First-principles data

Crystal  Symmetry  System  Functional  Remark  H⁺ formation energy at the hydrogen donor level [eV]
Rb2TiO3  Cmce  interstitial H  derived from HSE06, and from the study of a defect (r²SCAN, against HSE06's band edges)  -  1.98
Ba3V2O8  R-3m  interstitial H  derived from HSE06, and from the study of a defect (r²SCAN, against HSE06's band edges)  -  1.81
vaterite-type YBO3  C2/c, no. 15  H_i center  derived from HSE06, and from the study of a defect (r²SCAN, against HSE06's band edges)  -  2.31
orthorhombic perovskite NaTaO3  Pnma, no. 62  H_i center  derived from HSE06, and from a hydrogen-like model (on r²SCAN's band mass), and from the study of a defect (r²SCAN, against HSE06's band edges)  -  2.12
KLa2AuO4  P-3m1  interstitial H  derived from HSE06, and from the study of a defect (r²SCAN, against HSE06's band edges)  -  1.58
LiCa6LaTi8O24  Pm, no. 6  H_i center  derived from HSE06, and from a hydrogen-like model (on r²SCAN's band mass), and from the study of a defect (r²SCAN, against HSE06's band edges)  -  1.68
Hf2WO6F2  Cmm2  interstitial H  derived from HSE06, and from the study of a defect (r²SCAN, against HSE06's band edges, with one trapped carrier's self-interaction removed), and from the study of a defect (r²SCAN, against HSE06's band edges)  -  0.35
ilmenite-type NaNbO3  -  H_i center  derived from HSE06, and from the study of a defect (r²SCAN, against HSE06's band edges, with one trapped carrier's self-interaction removed), and from the study of a defect (r²SCAN, against HSE06's band edges)  -  1.77
Ga2Ti2O7  C2/c, no. 15  H_i center  derived from HSE06, and from the study of a defect (r²SCAN, against HSE06's band edges, with one trapped carrier's self-interaction removed), and from the study of a defect (r²SCAN, against HSE06's band edges)  -  1.18
Bi3NbO7  C2221, no. 20  H_i center  derived from HSE06, and from the study of a defect (r²SCAN, against HSE06's band edges)  -  1.16
SiO2  Pm-3m  interstitial H  derived from HSE06, and from the study of a defect (r²SCAN, against HSE06's band edges)  -  2.94
tetragonal LaVO4  I41/amd, no. 141  H_i center  derived from HSE06, and from the study of a defect (r²SCAN, against HSE06's band edges)  -  1.41
orthorhombic Ba2SiO4  -  H_i center  derived from HSE06, and from the study of a defect (r²SCAN, against HSE06's band edges)  -  2.26
ZnScGaO4  P2/m  interstitial H  derived from HSE06, and from the study of a defect (r²SCAN, against HSE06's band edges)  -  2.31
KTaSi2O7  P4bm, no. 100  H_i center  derived from HSE06, and from the study of a defect (r²SCAN, against HSE06's band edges, with one trapped carrier's self-interaction removed), and from the study of a defect (r²SCAN, against HSE06's band edges)  -  1.56
Tm2BeO4  Pnma  interstitial H  derived from HSE06, and from the study of a defect (r²SCAN, against HSE06's band edges)  4f levels left out  1.55
Na2WO4  Fd-3m, no. 227  H_i center  derived from HSE06, and from the study of a defect (r²SCAN, against HSE06's band edges)  -  2.33
hexagonal ErGaO3  -  H_i center  derived from HSE06, and from the study of a defect (r²SCAN, against HSE06's band edges)  4f levels left out  1.82
CaSnO3  Pnma  interstitial H  derived from HSE06, and from a hydrogen-like model (on r²SCAN's band mass), and from the study of a defect (r²SCAN, against HSE06's band edges)  -  2.25
Zn2TiO4  Pnma  interstitial H  derived from HSE06, and from the study of a defect (r²SCAN, against HSE06's band edges, with one trapped carrier's self-interaction removed), and from the study of a defect (r²SCAN, against HSE06's band edges)  -  1.51
Y3AlO6  Cmc21, no. 36  H_i center  derived from HSE06, and from the study of a defect (r²SCAN, against HSE06's band edges)  -  1.85
ScInO3  R3c, no. 161  H_i center  derived from HSE06, and from the study of a defect (r²SCAN, against HSE06's band edges)  -  2.19
InAlO3  R-3  interstitial H  derived from HSE06, and from a hydrogen-like model (on r²SCAN's band mass), and from the study of a defect (r²SCAN, against HSE06's band edges)  -  2.43
thenardite-type Cd2SiO4  -  H_i center  derived from HSE06, and from a hydrogen-like model (on r²SCAN's band mass), and from the study of a defect (r²SCAN, against HSE06's band edges)  -  1.52